First-principles data

HSE06 hybrid DFT predicts that a Si dangling bond (backed by one Ge, one O and one Si) near the interface of HfO2/SiO2 on Si0.75Ge0.25(001) strained to Si (0.6 Å into the Si0.75Ge0.25 from interface 1, the upper (001) face of Si0.75Ge0.25 against SiO2, total charge 0, reaction: Si-H + H2S → Si-SH + H2) (remark: one path at one site in one model; the molecule starts bonded to another atom; an end point may not be fully relaxed; the reactants have a lower arrangement; not checked against measurements) has a relative energy of the initial configuration (zero: neutral passivated defect alone + gaseous H$_{2}$S) of -0.74 eV.